First-principles data

formula; symmetry; functional; atomic volume [Å³/atom]
cubic CuRuHf2; Fm-3m; AM05; 16.4